Simulation summary

Calculations on a free-standing (-111) film of 6 cation layers cut from monoclinic (P21/c) Hf0.5Zr0.5O2 (Hf and Zr in alternate planes, with 2 H2O taken up on each face, doped with 2 Gd for Hf and 1 O vacancy per 44 Å² cell, dopants in the second cation layer at the face with the higher vacuum level before doping) with r2SCAN+rVV10 (remark: not checked against measurements) yield a mean CN_eff(Gd) of 7.0, a mean Gd bond distance of 2.328 Å, an average q_Bader(Gd) of 2.12 e, a min. Gd–Gd pair distance of 3.69 Å, a minimum distance between Gd and the oxygen vacancy of 3.47 Å and an average change in bond vectors far from the dopants of 0.06 Å.